* NaAlGe (P4/nmm), (100) surface, 12.4 Å film: r2SCAN meta-GGA theoretical direct band gap 0.210 eV
* Au4ZnCd3 (R-3m, No. 166): DFT (PBEsol) theoretical electronic band gap 0.00 eV
* Sc2Zn2AlInO8 (Cm): DFT (PBE) (remark: doubtful: it includes the strain energy of another functional's geometry) ΔHf -2.32 eV/atom
* MgLu, (11-20) thin film, about 10 Å thick: DFT (PBEsol) density of states within about 0.2 eV of the Fermi energy 1.382 states/eV per atom